Computed values

amorphous In-Ga-Zn oxide (In:Ga:Zn = 1:2:1), Zn atom (bonded to 4 O; to 5 O without the defect; 2.34 Å from the defect) at an O vacancy holding two H (charge +2; as one H on metal and a hydroxyl; the missing O was bonded to 1 In, 2 Ga and 1 Zn; nearest metals Ga at 1.7 Å, Ga at 2.2 Å, In at 2.4 Å, Zn at 2.5 Å and Zn at 3.6 Å) by r2SCAN (remark: not checked against measurements; a learned potential made the glass; without the cell's charged background, about 0.2 eV higher per unit of positive charge; with the core hole its sign may differ) => initial-state Zn 1s binding-energy shift (relative to its element's mean in the defect-free film) 0.25 eV, initial-state Zn 1s binding-energy shift (relative to the same atom without the defect) 0.39 eV
amorphous InGaZnO4 of low density (5.24 g/cm³), Zn atom (bonded to 5 O; to 4 O without the defect; 3.79 Å from the defect) at an O vacancy (charge +2; the missing O was bonded to 1 In, 2 Ga and 1 Zn; nearest metals Ga at 1.9 Å, Ga at 2.0 Å, Zn at 2.1 Å, In at 2.5 Å and Zn at 3.7 Å) by r2SCAN (remark: not checked against measurements; a learned potential made the glass; includes a lasting rearrangement of the glass; without the cell's charged background, about 0.2 eV higher per unit of positive charge; with the core hole its sign may differ) => initial-state Zn 1s binding-energy shift (relative to its element's mean in the defect-free film) -0.05 eV, initial-state Zn 1s binding-energy shift (relative to the same atom without the defect) 0.02 eV
amorphous InGaZnO_x (In/Ga/Zn molar ratio 1/3/2), Zn atom (bonded to 4 O; 2.92 Å from the defect) at interstitial H (charge -1; as a hydroxyl; nearest metals Ga at 2.3 Å, Zn at 2.6 Å, Ga at 2.7 Å, Zn at 2.9 Å and Zn at 3.3 Å) by r2SCAN (remark: not checked against measurements; a learned potential made the glass; metals trap two of the electrons, and in HSE06 such forms are almost never as stable as charge +1; without the cell's charged background, about 0.2 eV higher per unit of positive charge; with the core hole its sign may differ) => initial-state Zn 1s binding-energy shift (relative to its element's mean in the defect-free film) 0.06 eV, initial-state Zn 1s binding-energy shift (relative to the same atom without the defect) 0.35 eV
amorphous InGaZnO_x (In/Ga/Zn molar ratio 4/2/3), Zn atom (bonded to 5 O; 2.22 Å from the defect) at interstitial H (charge -1; as a hydroxyl; nearest metals Ga at 2.2 Å, Zn at 2.2 Å, Ga at 2.5 Å, Zn at 2.6 Å and In at 3.1 Å) by r2SCAN (remark: not checked against measurements; a learned potential made the glass; metals trap two of the electrons, and in HSE06 such forms are almost never as stable as charge +1; includes a lasting rearrangement of the glass; without the cell's charged background, about 0.2 eV higher per unit of positive charge; with the core hole its sign may differ) => initial-state Zn 1s binding-energy shift (relative to its element's mean in the defect-free film) -0.03 eV, initial-state Zn 1s binding-energy shift (relative to the same atom without the defect) 0.21 eV